Crystal, Space group, System, Method, Energy of substitution [eV]
NiBiTe, Pmn21, "Cu substituting for Ni, 1 in 8", hybrid DFT (HSE06), 0.5